Computed values

surface obtained by adding 1.5 O atoms per nm² to bare Cu(111), recoil ejection of CuO from the surface, outward normal recoil on the CuO moiety as a whole, bridging ligands shared with neighbours included, surface coordination 9 Cu-Cu/2 O-Cu, Cu 1.09 Å down from the highest atom, 0.66 nm² surface cell, 0 K, 7.744 eV, one trajectory | r²SCAN molecular dynamics | attractive force drawing CuO back to the surface after 13.43 fs 2.87 eV/Å | attractive force drawing CuO back to the surface after 26.17 fs 3.12 eV/Å | attractive force drawing CuO back to the surface after 41.91 fs 3.44 eV/Å | attractive force drawing CuO back to the surface after 61.77 fs -0.08 eV/Å | attractive force drawing CuO back to the surface after 81.8 fs 1.06 eV/Å | attractive force drawing CuO back to the surface after 100.89 fs 2.66 eV/Å